DFT results

At the HISS level, BaRh3Pb2 in No. 191 shows a calculated E_gap of 0.00 eV. At the evGW0@PBEsol level, MgZnC in No. 166 ((4,4) superlattice) shows a calculated E_gap of 0.90 eV. At the HSEsol level, Fe4CoIr7 in No. 65 (remark: not the ground state) shows a calculated E_gap of 0.00 eV. According to PBEsol, MgSnSe2 in P4/mmm (3 + 3 superlattice) has a calculated E_gap of 0.00 eV. At the HSE06 level, ZrMnCoPb in No. 216 (remark: not the ground state; doubtful: the cells may be in different spin or electronic states, so their differences needn't come from the stated change) shows a calculated E_gap of 0.00 eV. According to RS-DDH, Cu2InGaO4 in No. 166 ((2,2) superlattice) has a calculated E_gap of 2.14 eV. At the HSE06+D3 level, Ga2AlInSe2S2 in No. 156 ((1,1) superlattice) shows a calculated E_gap of 2.14 eV. At the HSEsol+SOC level, VPdPt in No. 59 ((2,2) superlattice) shows a calculated E_gap of 0.00 eV.